Simulation summary

Q: What does PBEsol+SOC give for hexagonal manganese carbodiimide (P63/mmc) (fixed CoCN2 cell)?
A: The N(E) within ~0.2 eV of EF is 0.524 states/eV per atom, the largest local spin magnetic moment μ_spin is 2.718 μB and the largest single-atom μ_orb (magnitude) is 0.002 μB.

Task: estimate the M08-SO result for triclinic C8H24N6NiO4 (P-1).
Answer: largest local spin magnetic moment μ_spin 1.672 μB

Task: estimate the evGW0@r2SCAN result for monoclinic Al3BInN5 (Cm).
Answer: calculated bandgap energy 3.74 eV

Q: What does rMGGAC give for 4H-silicon carbide?
A: The hole eff. mass (directional harmonic avg.) is 0.617 m_e.
When it is measured, the hole mass is 1 m_e (4H, 300 K).

Q: What does r2SCAN meta-GGA give for Sc2Cu2S5 (P42/m)?
A: The N(E) within ~0.4 eV of EF is 0.295 states/eV per atom.

Q: What does r2SCAN meta-GGA give for trigonal C8HfSi3W4 (P3m1) (+3% biaxial strain in (0001), no Poisson relaxation)?
A: The N(E) within ~0.4 eV of EF is 0.451 states/eV per atom, the energy relative to the unstrained structure is 32.00 meV/atom and the average in-plane normal stress (+ tensile, − compressive) is 13.13 GPa.

Task: estimate the HSE03 result for tetragonal FePb4 (P4/mcc) (remark: doubtful).
Answer: bulk modulus 38 GPa

Q: What does HSE06 hybrid DFT give for rhombohedral C3Hf2NV2 (R-3m)?
A: The calculated bandgap energy is 0.00 eV.

Q: What does PET-OMat-S (machine-learned potential) give for tetragonal Al3As2CuSe2 (P-4m2)?
A: The isotropic shear modulus μ (Hill approximation) is 34.04 GPa, the modulus of elasticity (Hill average) is 87.01 GPa, the elastic constant C11 is 120.1 GPa, the elastic constant C12 is 27.60 GPa, the elastic constant C13 is 49.66 GPa and the elastic constant C33 is 93.55 GPa.

Task: estimate the r2SCAN meta-GGA result for orthorhombic Mg2Ni3Pt3 (Pmmm).
Answer: volumetric mass density 12.35 g/cc, mean nearest-neighbour (NN) spacing 2.634 angstrom, unit-cell parameter a 3.851 angstrom, b-axis length 3.884 angstrom, lattice parameter c 7.279 angstrom and mean distance between the magnesium site and the 12 closest atoms 2.682 angstrom

Q: What does HSE06 hybrid DFT give for Ni2AgPb (P4/mmm) (remark: doubtful: it includes the strain energy of another functional's geometry)?
A: The ΔEf is 0.19 eV/atom.

Task: estimate the DFT (PBEsol) result for monoclinic Li3NaO4Pt (Cm) (Cm ordered phase, 58% dissimilar pairs).
Answer: N(E) within ~0.4 eV of EF 0.712 states/eV per atom